HISS gives substitutional hydrogen on an oxygen site (H_O) in amorphous InGaZnO$_4$ (Fermi level at the CB minimum, reservoirs ½O$_2$ and ½H$_2$) (remark: a learned potential made the glass; not checked against measurements) a standard deviation of the site-dependent formation energy for the charge state q = +1 of 0.38 eV.

HSE06 (relaxed in HSE06) predicts that Cl interstitial in an amorphous In-Zn mixed oxide (In:Zn = 5:1 by moles of metal) (E$_F$ = E$_{CBM}$, μ = ½E(Cl$_2$)) (remark: a learned potential made the glass; not checked against measurements) has a standard deviation of the site-dependent formation energy for the charge state q = -1 of 0.49 eV.

r2SCAN predicts that N_O in amorphous In-Ga-Zn-O (In:Ga:Zn = 2:1:2) (Fermi level at the CB minimum, reservoirs ½N$_2$ and ½O$_2$) (remark: a learned potential made the glass; not checked against measurements, and a related check on crystals missed) has a standard deviation of the site-dependent formation energy for the charge state q = +1 of 0.42 eV and a standard deviation of the site-dependent formation energy for the charge state q = -1 of 0.25 eV.

HISS gives F interstitial in an amorphous In-Zn mixed oxide (In:Zn = 1:2 by moles of metal) (E$_F$ = E$_{CBM}$, μ = ½E(F$_2$)) (remark: a learned potential made the glass; not checked against measurements) a standard deviation of the site-dependent formation energy for the charge state q = -1 of 0.23 eV.

HISS predicts that V_O in amorphous In-Ga-Zn-O (In:Ga:Zn = 5:1:6 at. ratio) (E$_F$ = E$_{CBM}$, μ = ½E(O$_2$)) (remark: a learned potential made the glass; not checked against measurements) has a standard deviation of the site-dependent formation energy for the charge state q = +2 of 0.70 eV.

DD-PBE0 predicts that O_i defect in amorphous In-Ga-Zn oxide, cation ratio In:Ga:Zn = 2:1:1 (E$_F$ = E$_{CBM}$, μ = ½E(O$_2$)) (remark: a learned potential made the glass; not checked against measurements, and a related check on crystals missed) has a standard deviation of the site-dependent formation energy for the charge state q = 0 of 0.17 eV and a standard deviation of the site-dependent formation energy for the charge state q = -2 of 0.38 eV.

DD-PBE0 predicts that an O vacancy filled by one H in amorphous In-Ga-Zn oxide, In:Ga:Zn atomic ratio 10:1:1 (Fermi level at the CB minimum, reservoirs ½O$_2$ and ½H$_2$) (remark: a learned potential made the glass; not checked against measurements) has a standard deviation of the site-dependent formation energy for the charge state q = +1 of 0.31 eV.

r2SCAN gives an O vacancy binding two H atoms in amorphous In-Ga-Zn-O (In:Ga:Zn = 1:3:6) (Fermi level at the CB minimum, reservoirs ½O$_2$ and ½H$_2$) (remark: a learned potential made the glass; not checked against measurements) a standard deviation of the site-dependent formation energy for the charge state q = +2 of 0.14 eV and a standard deviation of the site-dependent formation energy for the charge state q = 0 of 0.36 eV.

r2SCAN predicts that N_O in amorphous In-Ga-Zn-O (In:Ga:Zn = 1:1:2) (Fermi level at the CB minimum, reservoirs ½N$_2$ and ½O$_2$) (remark: a learned potential made the glass; not checked against measurements, and a related check on crystals missed; a single hole may be bound too weakly) has a standard deviation of the site-dependent formation energy for the charge state q = 0 of 0.18 eV.

HSE06 predicts that F-doped amorphous In-Zn-O (one F_O, In:Zn = 1:5) (Fermi level at the CB minimum, reservoirs ½F$_2$ and ½O$_2$) (remark: a learned potential made the glass; not checked against measurements; some of its traps are shallow in r2SCAN, and may ionise in a larger cell) has a standard deviation of the site-dependent formation energy for the charge state q = -1 of 0.54 eV.

HISS gives missing oxygen atom in amorphous In-Zn oxide with an In-to-Zn atomic ratio of 1:1 (E$_F$ = E$_{CBM}$, μ = ½E(O$_2$)) (remark: a learned potential made the glass; not checked against measurements) a standard deviation of the site-dependent formation energy for the charge state q = +2 of 0.77 eV.

DD-PBE0 gives an O vacancy in amorphous In-Ga oxide (In:Ga = 1:5) (Fermi level at the conduction band minimum, against ½O2) (remark: a learned potential made the glass; not checked against measurements) a standard deviation of the site-dependent formation energy for the charge state q = +2 of 0.81 eV and a standard deviation of the site-dependent formation energy for the charge state q = 0 of 0.35 eV.

HSE06 (relaxed in HSE06) predicts that interstitial F in amorphous In-Zn oxide (In:Zn = 2:1) (Fermi level at the conduction band minimum, against ½F2) (remark: a learned potential made the glass; not checked against measurements) has a standard deviation of the site-dependent formation energy for the charge state q = -1 of 0.28 eV.

HSE06 gives Cl_i defect in amorphous In-Ga-Zn oxide, cation ratio In:Ga:Zn = 2:2:1 (E$_F$ = E$_{CBM}$, μ = ½E(Cl$_2$)) (remark: a learned potential made the glass; not checked against measurements) a standard deviation of the site-dependent formation energy for the charge state q = -1 of 0.55 eV.

HSE06 gives substitutional hydrogen on an oxygen site (H_O) in amorphous Ga$_2$O$_3$ (Fermi level at the CB minimum, reservoirs ½O$_2$ and ½H$_2$) (remark: a learned potential made the glass; not checked against measurements) a standard deviation of the site-dependent formation energy for the charge state q = +1 of 0.40 eV and a standard deviation of the site-dependent formation energy for the charge state q = -1 of 0.38 eV.

HSE06 gives V_O in amorphous In-Ga-Zn-O (In:Ga:Zn = 5:1:3 at. ratio) (E$_F$ = E$_{CBM}$, μ = ½E(O$_2$)) (remark: a learned potential made the glass; not checked against measurements; some of its traps are shallow in r2SCAN, and may ionise in a larger cell) a standard deviation of the site-dependent formation energy for the charge state q = 0 of 0.37 eV.

HSE06 (relaxed in HSE06) predicts that interstitial F in amorphous In-Ga-Zn oxide (In:Ga:Zn = 2:3:1) (Fermi level at the conduction band minimum, against ½F2) (remark: a learned potential made the glass; not checked against measurements) has a standard deviation of the site-dependent formation energy for the charge state q = -1 of 0.31 eV.

HSE06 predicts that an O vacancy holding one H in amorphous In-Ga oxide (In:Ga = 1:1) (Fermi level at the CB minimum, reservoirs ½O$_2$ and ½H$_2$) (remark: a learned potential made the glass; not checked against measurements; some of its traps are shallow in r2SCAN, and may ionise in a larger cell) has a standard deviation of the site-dependent formation energy for the charge state q = -1 of 0.47 eV.

HSE06 predicts that F interstitial in an amorphous In-Zn mixed oxide (In:Zn = 1:3 by moles of metal) (E$_F$ = E$_{CBM}$, μ = ½E(F$_2$)) (remark: a learned potential made the glass; not checked against measurements) has a standard deviation of the site-dependent formation energy for the charge state q = -1 of 0.20 eV.

r2SCAN gives N_O in amorphous In-Ga-Zn-O (In:Ga:Zn = 4:2:3) (Fermi level at the CB minimum, reservoirs ½N$_2$ and ½O$_2$) (remark: a learned potential made the glass; not checked against measurements, and a related check on crystals missed) a standard deviation of the site-dependent formation energy for the charge state q = +1 of 0.31 eV and a standard deviation of the site-dependent formation energy for the charge state q = -1 of 0.33 eV.

DD-PBE0 gives Cl_i defect in amorphous In-Ga-Zn oxide, cation ratio In:Ga:Zn = 3:2:1 (E$_F$ = E$_{CBM}$, μ = ½E(Cl$_2$)) (remark: a learned potential made the glass; not checked against measurements) a standard deviation of the site-dependent formation energy for the charge state q = -1 of 0.45 eV.

DD-PBE0 gives N-doped amorphous In-Ga-O (one N_O, In:Ga = 2:1) (Fermi level at the CB minimum, reservoirs ½N$_2$ and ½O$_2$) (remark: a learned potential made the glass; not checked against measurements, and a related check on crystals missed; a single hole may be bound too weakly) a standard deviation of the site-dependent formation energy for the charge state q = 0 of 0.16 eV.

HSE06 (relaxed in HSE06) gives F_O in amorphous In-Ga-Zn-O (In:Ga:Zn = 1:4:1) (Fermi level at the CB minimum, reservoirs ½F$_2$ and ½O$_2$) (remark: a learned potential made the glass; not checked against measurements) a standard deviation of the site-dependent formation energy for the charge state q = +1 of 0.43 eV.

DD-PBE0 predicts that Cl-doped amorphous Ga-Zn-O (one Cl_O, Ga:Zn = 1:5) (Fermi level at the CB minimum, reservoirs ½Cl$_2$ and ½O$_2$) (remark: a learned potential made the glass; not checked against measurements; some of its traps are shallow in r2SCAN, and may ionise in a larger cell) has a standard deviation of the site-dependent formation energy for the charge state q = -1 of 0.60 eV.